Simulation summary

According to LDA, orthorhombic Ba₂SrCaTi₄O₁₂ in Imm2 has a mean nearest-neighbour (NN) distance of calcium for a coordination number of 12 of 2.724 angstrom.
At the r2SCAN level, orthorhombic Sr₃CaSi₈ in C222 shows a mean nearest-neighbour (NN) distance of calcium for a coordination number of 12 of 3.262 angstrom.